Calculated properties

PBEsol predicts that rhombohedral MgZn<sub>4</sub>S<sub>3</sub>Se<sub>2</sub> (R3m) has a harmonic mean of the directional hole effective masses of 0.358 m_0. r²SCAN gives monoclinic AlGaTeSSe (Pc) a unit-cell edge length a of 8.147 Å, a unit-cell parameter b of 9.779 Å, a c of 7.266 Å, a crystallographic density D<sub>x</sub> of 3.861 g cm⁻³, an average nearest-neighbour interatomic distance of 2.379 Å and a ∠(a, c) of the conventional cell of 94.73 degrees. HSE06 predicts that scheelite SrWO<sub>4</sub> (+3% uniaxial strain along [110]) has a c of 11.90 Å, a crystallographic density D<sub>x</sub> of 6.154 g cm⁻³, an average nearest-neighbour interatomic distance of 1.918 Å, a shortest center-to-vertex distance in the O coordination polyhedron of 1.784 Å, a longest O bond length in the first coordination shell of 1.788 Å and a strain averaged over the two transverse directions of -0.854 %. When unstrained SrWO4 (scheelite, I41/a) is measured, the density is 6.354 g/cm³. When unstrained SrWO4 (tetragonal, I41/a) is measured, a = 5.4, c = 11.9 Å. rev-vdW-DF2 gives ZrMo3S2Te6 (P3m1) a ΔE<sub>f</sub> of -0.48 eV atom⁻¹. LDA predicts that Hf4BC3 (Pm-3m) (remark: doubtful: it includes the strain energy of another functional's geometry) has a ΔE<sub>f</sub> of -0.85 eV atom⁻¹. PET-OMat-S (machine-learned potential) gives orthorhombic Cd<sub>5</sub>S<sub>3</sub>Te<sub>2</sub> (Imm2) a ΔE<sub>f</sub> of -0.55 eV atom⁻¹. PBEsol gives M'-LuTaO4 (P2/c) (-1.5% biaxial strain in the (010) plane) a harmonic mean of the directional hole effective masses of 2.054 m_0, a median optical transition energy E<sub>med</sub> of 8.558 eV, an E<sub>strain</sub> of 6.423 meV/atom and an average in-plane stress (tensile positive) of -5.642 GPa. LDA gives monoclinic Na<sub>2</sub>SrCaMg<sub>2</sub>Si<sub>2</sub>N<sub>6</sub> (C2) a calculated E<sub>gap</sub> of 2.48 eV. HSE06+BSE predicts that Al3InS4F4 (P3m1) has a binding energy E<sub>b</sub> of the lowest-energy direct exciton of 0.617 eV, a lowest optically allowed excitonic transition energy of 4.305 eV and a real part of the complex refractive index at 589 nm with excitonic effects of 2.081. PBEsol predicts that tetragonal NpNi<sub>2</sub>Ge<sub>2</sub> (P4/mmm) (+0.5% uniaxial strain along [001]) has a calculated E<sub>gap</sub> of 0.00 eV. rVV10 predicts that Pb2Sb2S3Po2 (P-3m1) has a modulus of rigidity (Hill average) of 21.92 GPa, a Young's modulus (Voigt–Reuss–Hill average) of 56.10 GPa, a C<sub>11</sub> of 80.75 GPa, a C<sub>12</sub> of 25.92 GPa, a C<sub>13</sub> of 29.61 GPa and a C<sub>33</sub> of 54.96 GPa. r²SCAN predicts that tetragonal V<sub>5</sub>MnSi<sub>2</sub> (P-4m2) (+0.75% uniaxial strain along [001]) has a unit-cell edge length a of 4.607 Å, a c of 4.669 Å, a crystallographic density D<sub>x</sub> of 6.130 g cm⁻³, an average nearest-neighbour interatomic distance of 2.377 Å, a shortest center-to-vertex distance in the Mn coordination polyhedron of 2.334 Å and a longest Mn bond length in the first coordination shell of 2.828 Å. r²SCAN predicts that orthorhombic CdCu<sub>2</sub>O<sub>3</sub> (Cmmm) has a N(E) within ~0.2 eV of E<sub>F</sub> of 0.312 states/eV per atom. r²SCAN gives monoclinic SrCa<sub>2</sub>PbTe<sub>4</sub> (P2/m) an incompressibility of 39 GPa. SevenNet-l3i5 (machine-learned potential) predicts that tetragonal TaPtNi<sub>2</sub> (P4/mmm) has a ΔE<sub>f</sub> of -0.45 eV atom⁻¹. PBEsol gives tetragonal Al<sub>4</sub>Ni<sub>3</sub>Ag (P-4m2) a cell volume per atom of 13.2 A^3/atom.